Calculated properties

Q: What does LAK give for an O vacancy in a stack of monoclinic ZrO2(010) between TiN(001) electrodes (2.0 Å from the electrode's outer plane at interface 1, at a site bonded to 1 Ti + 2 Zr, 9.2×10¹³ per cm²) (remark: one site in one model; not checked against measurements)?
A: The scavenging energy to move this site's O into the electrode (negative if favourable) (on an inner site of the electrode's N in its middle plane, which is pushed towards the interface or into it) is 7.63 eV.